Simulation summary

According to r²SCAN with spin–orbit coupling, RbNa2I3 in Immm has a spin splitting ΔEVB of 0.00 meV, a valence-band spin-splitting strength αv of 0.00 eV Å, a spin splitting ΔCB of 0.00 meV and a CB spin-splitting coefficient α of 0.00 eV Å.
According to r²SCAN with spin–orbit coupling, K3BiO4 in P-1 has a spin splitting ΔEVB of 0.00 meV, a valence-band spin-splitting strength αv of 0.00 eV Å, a spin splitting ΔCB of 0.00 meV and a CB spin-splitting coefficient α of 0.00 eV Å.
According to r²SCAN with spin–orbit coupling, SnInAgSe₃ in Cmcm has a spin splitting ΔEVB of 0.00 meV, a valence-band spin-splitting strength αv of 0.00 eV Å, a spin splitting ΔCB of 0.00 meV and a CB spin-splitting coefficient α of 0.00 eV Å.
At the r²SCAN with spin–orbit coupling level, PtPbH₂F₈ in C2/m shows a spin splitting ΔEVB of 0.00 meV, a valence-band spin-splitting strength αv of 0.00 eV Å, a spin splitting ΔCB of 0.00 meV and a CB spin-splitting coefficient α of 0.00 eV Å.
According to r²SCAN with spin–orbit coupling, Cr₂InRbO₈ in C2/m has a spin splitting ΔEVB of 0.00 meV, a valence-band spin-splitting strength αv of 0.00 eV Å, a spin splitting ΔCB of 0.00 meV and a CB spin-splitting coefficient α of 0.00 eV Å.
According to r²SCAN with spin–orbit coupling, NaBiWTeO8 in I-4 has a spin splitting ΔEVB of 72 meV and a spin splitting ΔCB of 390 meV.
According to r²SCAN with spin–orbit coupling, C-type gallium metaphosphate has a spin splitting ΔEVB of 0.00 meV and a spin splitting ΔCB of 0.00 meV.
At the r²SCAN with spin–orbit coupling level, CaAg₂Na₂Br₆ in C2/m shows a spin splitting ΔEVB of 0.00 meV, a valence-band spin-splitting strength αv of 0.00 eV Å, a spin splitting ΔCB of 0.00 meV and a CB spin-splitting coefficient α of 0.00 eV Å.